Computed values

Crystal & Functional & 200 °C forward rate constant, log10(k/s⁻¹) & 300 °C forward rate constant, log10(k/s⁻¹) & 400 °C forward rate constant, log10(k/s⁻¹) & log10 of the reverse rate constant in s⁻¹ at 300 °C, per site at unit coverages \\
\hline
dissociation of adsorbed Cp into adsorbed cyclo[CCHCHCHCH] and an adsorbed H atom on Rh(111) & harmonic transition-state theory on RPBE//rev-vdW-DF2 & 2.3 & 4.2 & 5.6 & 9.4 \\